CaLa4Ag5 (P4/mmm) by r²SCAN => average volume per atom 27.3 Å^3/atom
CaV2O6 (C2/m), Cr substituting for V, 8.33% Cr by HSE (remark: doubtful) => calculated largest gap near EF 3.308 eV
Al2BP2As (I-4m2) by r²SCAN => reciprocal of the direction-averaged inverse hole effective mass 0.302 m0
NbO (Pm-3m), Si substituting for Nb, 1 in 12 by HSE => electronic DOS in a window of about ±0.4 eV centered on the Fermi energy 0.228 states/eV per atom
CrB-type NbB (Cmcm), S substituting for B, 1 in 14 by r²SCAN => substitutional energy 2.05 eV
WMo2S3Se3 (P3m1), neutral S on the Mo site (next to 3 S and 3 Se), simulation box of 36 atoms by r2SCAN+D3(BJ)-ATM (remark: doubtful: the moment doesn't fit the electron count, so bands are partly filled on this k-mesh) => calculated largest gap near EF 0.224 eV, calculated occupied-unoccupied gap 0.000 eV
Pd2AgSb (Fm-3m) by r2SCAN+SOC => electronic DOS in a window of about ±0.2 eV centered on the Fermi energy 0.461 states/eV per atom, average Fermi velocity 6.856 10⁵ m/s
CsAlH2 (1 0 0) (Cmcm), thickness t = 11.9 Å by N12-SX => calculated smallest direct gap 0.802 eV